First-principles data

Compound, Symmetry, Case, Theory, Result
zirconium mercury sulfide (ZrHgS2), "R-3m, rhombohedral", -, LAK, effective mass of electrons 0.43 m₀
Zr-Sc-Ag compound Zr3ScAg4, "I4mm, tetragonal", -, r2SCAN+SOC, ΔE_f -0.16 eV/atom
RuNO2F6, "Cmmm, orthorhombic", pressurized to 3 GPa, r2SCANh, magnetic moment per atom 0.30 μB/atom
BaIn4Bi2, C2/m, -, DFT-HSE06, volume per atom 32.0 Å3/atom
Fr5CuO2Po, "P4/mmm, tetragonal", "ε_[110] = +1.5%, uniaxial", DFT-r2SCAN, a-axis length 6.174 Å; lattice parameter c 9.704 Å; mass per unit volume 6.374 g/cm3; average nearest-neighbor distance 2.774 Å; smallest first-neighbour distance of oxygen 1.791 Å; longest O bond length in the first coordination shell 1.791 Å
HBiS2, "C2/m, monoclinic", -, HSE06+D3(BJ), effective mass of electrons 0.17 m₀
tin silicide (SnSi5), "P3m1, trigonal", -, GFN1-xTB (tight binding), elastic tensor component C44 30.38 GPa; ν_VRH 0.298; Vickers hardness (empirical model) 5.377 GPa; polycrystalline longitudinal elastic wave velocity v_l 6.354 km s⁻¹; transverse sound velocity v_t of the polycrystalline aggregate 3.408 km s⁻¹; Debye temperature from elastic wave velocities 396.2 K
D022 niobium trialuminide, -, -, HISS, volume per atom 15.6 Å3/atom
WMo3S6Te2, "P3m1, trigonal", -, HSE12s, theoretical band-gap energy 0.74 eV
gallium aluminum nitride (GaAl2N3), "P-3m1, trigonal", -, DFT-r2SCAN, a-axis length 2.898 Å; lattice parameter c 7.107 Å; mass per unit volume 5.322 g/cm3; average nearest-neighbor distance 2.039 Å; smallest first-neighbour distance of gallium 2.088 Å; longest Ga bond length in the first coordination shell 2.088 Å
cesium potassium selenide (CsKSe), "R-3m, rhombohedral", -, DFT-r2SCAN, theoretical lowest direct bandgap 2.477 eV
Ga2AlP2N, "Cm, monoclinic", -, DFT-r2SCAN, mean distance d_avg of the 4 nearest atoms from the N site 2.013 Å